DFT results

Ga6PAs2Sb3 (space group P1), Sn substituting for Sb (site 3 of 3), 1 in 6 by DFT-r2SCAN → substitutional energy 0.72 eV
SrRuOsO6 (space group P312) by DFT (LDA) → largest on-site spin moment 0.001 Bohr magnetons
monoclinic YLuO3 (space group Cm, monoclinic), nitrogen incorporated on the oxygen sublattice (site 7 of 9), sublattice concentration 1/18 by DFT-PBEsol → substitutional energy 5.69 eV
hexagonal Y8Ni (space group P-62m, hexagonal) by DFT-PBEsol → DOS within ~0.4 eV of E_F 1.230 states/eV per atom, G_Hill 25.99 GPa, E_VRH 65.89 GPa, c11 75.27 GPa, c12 31.72 GPa, c13 31.90 GPa
ZnSnPSb (space group I212121), O substituting for P, 1 in 8 by DFT-HSE06 → calculated HOMO-LUMO energy gap ΔE_HL 0.000 eV
trigonal Ti8Al2C3N3 (space group P-3m1, trigonal), gallium incorporated on the aluminum sublattice, x_Ga = 12.5% by DFT (LDA) → DOS within ~0.4 eV of E_F 0.330 states/eV per atom
tetragonal Zr2Pd9Cu (space group P4/mmm, tetragonal), neutral copper-on-palladium antisite (site 2 of 4), periodic cell with 24 atoms by DFT-PBEsol → DOS within ~0.4 eV of E_F 0.546 states/eV per atom
cubic Sc6Sn2O (111) (space group Fm-3m, cubic), film 20.5 angstroms in thickness by DFT (LDA) → DOS within ~0.2 eV of E_F 1.293 states/eV per atom
trigonal HfSTe (space group P-3m1, trigonal), bismuth incorporated on the tellurium sublattice, sublattice concentration 1/8 by HSE06+D3(BJ) → DOS within ~0.4 eV of E_F 0.242 states/eV per atom
monoclinic Fe3Co2Ni7 (space group C2, monoclinic) by PBEsol+DMFT → calculated band gap E_g 0.00 eV
anti-ThCr2Si2-type La2BiO2, tantalum incorporated on the bismuth sublattice, sublattice concentration 1/5 by DFT-HSE06 → DOS within ~0.4 eV of E_F 0.348 states/eV per atom
monoclinic Pb4O2SBr2 (010) (space group C2/m, monoclinic), film 8.1 angstroms in thickness by HISS → calculated E_g (direct) 3.161 eV
Na2TiGeO5 (space group P4/nmm), In substituting for Ge, 1 in 4 by r2SCAN+D3(BJ)-ATM → substitutional energy 3.71 eV
trigonal Nb2MoSe2Te4 (space group P3m1, trigonal), sulfur incorporated on the tellurium sublattice (site 3 of 4), sublattice concentration 1/16 by r2SCAN+SOC (remark: doubtful: the cells may differ in a second way, such as a distortion that only some of them made, so their differences needn't come from the stated change) → DOS within ~0.4 eV of E_F 0.562 states/eV per atom
triclinic NbReS4 (space group P-1, triclinic), bismuth incorporated on the niobium sublattice, sublattice concentration 1/6 by r2SCAN-L → DOS within ~0.4 eV of E_F 0.310 states/eV per atom
fergusonite LaNbO4 (space group C2/c), Mo substituting for La, 1 in 4 by DFT-PBEsol → net spin magnetization integrated over the cell 3 Bohr magnetons
monoclinic Ag2In2Te3Se (space group C2, monoclinic) by DFT-PBEsol → mean atomic volume 31.5 A^3/atom
SrPtCuAs2 (space group P4/nmm), neutral Cu interstitial, 30-atom cell by DFT-PBEsol → DOS within ~0.4 eV of E_F 0.266 states/eV per atom
InGa3Se3S (space group Pm), sheet, 1 layer by GW (G0W0@PBEsol) → calculated band gap E_g 3.38 eV
tetragonal MnRhAsO (space group P4/nmm, tetragonal), chlorine incorporated on the oxygen sublattice, sublattice concentration 1/8 by DFT-HSE06 → DOS within ~0.4 eV of E_F 0.102 states/eV per atom, spin polarization near the Fermi level 0.41 %, net spin magnetization integrated over the cell 0.202 Bohr magnetons, largest on-site spin moment 4.197 Bohr magnetons
cubic Ca2AuGa (110) (space group Fm-3m, cubic), film 10.2 angstroms in thickness by MACE-MPA-0 (machine-learned potential) → surface formation energy 0.53 J m⁻²
tetragonal Ti12ZnGa3 (space group P4/mmm, tetragonal), neutral zinc-on-titanium antisite (site 2 of 5), periodic cell with 32 atoms by HSE12s → DOS within ~0.4 eV of E_F 0.752 states/eV per atom
monoclinic Ba4Ge2O (space group P21/m, monoclinic), tin incorporated on the germanium sublattice (site 1 of 2), sublattice concentration 1/8 by DFT-r2SCAN → substitutional energy -0.32 eV
platinum dialuminide, (311) thin film, ca. 7 Å thick, outermost aluminum exchanged for nickel by DFT-HSE06 → calculated band gap E_g 0.00 eV